Calculated properties

compound & system & theory & remark & segregation energy from the film's middle (negative if favorable) [eV per Al] \\
\hline
a free-standing (001) film of 6 cation layers cut from antipolar orthorhombic (Pbca) ZrO2 & indexed on a 10.1 × 5.3 × 5.1 Å cell, bare, doped with 1 Al for Zr and 1 interstitial H per 53 Å² cell, dopants in the outermost cation layer & r2SCAN on r2SCAN+rVV10 geometries & the same calculation in r2SCAN+rVV10 missed its lab check; includes a lasting rearrangement of the host with the dopants in the middle; includes a rearrangement of a face with the dopants in the middle & -1.612 \\